Simulation summary

With HSE12s, we obtain for a neutral C vacancy (next to 6 W) in AlCNbW (space group P-3m1, trigonal) (32-atom host supercell) a density of states within about 0.4 eV of the Fermi level of 0.294 states/eV per atom.
Calculations on PtS$_{4}$Sn (space group C2/m, monoclinic) with r2SCAN+D3(BJ) yield a shear modulus (Hill average) of 29.94 GPa, a Young's modulus (Hill average) of 73.89 GPa and a Poisson's ratio (Hill average) of 0.234.
With r²SCAN, we obtain for a Bi-on-Sn substitution in Ge$_{2}$N$_{4}$Sn (space group I-42d, tetragonal) (1 of 4 replaced) a lattice constant a of 7.068 Å, a lattice constant c of 7.107 Å, a mean distance from the doped site to its 4 nearest neighbours of 2.194 Å and a change in volume per atom of 2.171 %.
With r²SCAN, we obtain for neutral Sb on the P site in Al$_{5}$As$_{2}$PSb$_{2}$ (space group R3m, rhombohedral) (relative to the pure elements, supercell of 70 atoms) a formation energy of 0.7 eV.
Calculations on a Hf-on-Cd substitution in chalcopyrite CdGeP$_{2}$ (space group I-42d, tetragonal) (1 of 16 replaced) with r2SCAN+rVV10 yield a net spin moment of the cell of 2 μB and a largest spin moment on one atom of 0.553 μB.
With DD-r2SCANH, we obtain for wolframite InNbO$_{4}$ a calculated widest gap near the Fermi level of 5.626 eV and a calculated gap between filled and empty levels of 5.626 eV.
With v2-sregTM, we obtain for WCr (space group Pm-3m) a density of states within about 0.2 eV of the Fermi level of 0.538 states/eV per atom and a mean Fermi velocity of 4.580 10⁵ m/s.
Calculations on a Si-on-Al substitution in AlLaNi (space group P2$_{1}$/c, monoclinic) (1 of 8 replaced) with LDA (remark: doubtful: it includes the strain energy of another functional's geometry) yield a substitution energy of -0.7 eV.
With rVV10, we obtain for a Se-on-Te substitution in 1T-HfTe$_{2}$ (space group P-3m1, trigonal) (1 of 18 replaced) a density of states within about 0.4 eV of the Fermi level of 0.267 states/eV per atom.
Calculations on a neutral Al vacancy in BaMgZn2Al2 (space group P-3m1) (24-atom cell, from the pure elements) with HSE06 (remark: doubtful: it includes the strain energy of another functional's geometry) yield a formation energy of 0.6 eV.
With LDA, we obtain for the Cu$_{2}$SeSnTe$_{3}$Zn (010) surface (space group Cm, monoclinic) (film thickness 4.2 Å) an electron affinity of 4.7 eV.
With r²SCAN, we obtain for the InPtTh (10-10) surface (space group P-62m, hexagonal) (film thickness 13.0 Å) a work function of 3.2 eV.
With HISS, we obtain for the (11-20) surface of KInSbH (space group R3m) (6.8 Å film) a calculated band gap of 1.1 eV.
With r²SCAN, we obtain for BaBi$_{4}$CaMg$_{2}$ (space group Imma, orthorhombic) a volume of 33 Å³ per atom.
With r²SCAN, we obtain for a (10-10) film of Zr3O (about 8 Å thick) a calculated band gap of 0.0 eV.
Calculations on a neutral Al-on-Mo antisite in MoAl12 (space group Im-3) (52-atom cell) with AM05 yield a density of states within about 0.4 eV of the Fermi level of 0.320 states/eV per atom.
With GGA-PBEsol, we obtain for Na substituting for Sn in stannite Cu2CdSnSe4 (space group I-42m) (1 in 4) a substitution energy of 0.8 eV.
Calculations on As$_{3}$Ga$_{4}$InP$_{2}$ (space group I-4m2, tetragonal) with GGA-PBEsol yield a formation energy of -0.3 eV per atom.
Calculations on Mg5Pt20Zn13Sn2 (space group P1) (far pair) with HSE12 (remark: doubtful: it includes the strain energy of another functional's geometry) yield an interaction energy of the pair (negative for attraction) of 0.140 eV.
Calculations on CoCu$_{3}$NiPt$_{3}$ (space group C2, monoclinic) with EAM (force field) yield a volume of 12 Å³ per atom.
Calculations on Ti4SiC2As (space group P-6m2) with r²SCAN yield a formation energy of -1.0 eV per atom.
With r2SCAN-L, we obtain for H$_{3}$Sn$_{2}$PCO$_{3}$Cl$_{2}$ (space group P-1, triclinic) a calculated widest gap near the Fermi level of 3.511 eV and a calculated gap between filled and empty levels of 3.511 eV.
With HSE06, we obtain for the BaF$_{6}$Si (11-20) surface (space group R-3m, rhombohedral) (film thickness 10.8 Å) an electron affinity of 1.1 eV.
Calculations on the (001) surface of InSn (space group Pmmn) (13.4 Å film) with r²SCAN (remark: doubtful) yield a work function of 4.2 eV.